At the DFT (PBEsol) level, Tl5In3Zr2Te8 [P1, triclinic] shows an enthalpy of mixing ΔH_mix from the C2/m end members Tl4ZrTe4 and In4ZrTe4 of 0.604 meV/atom.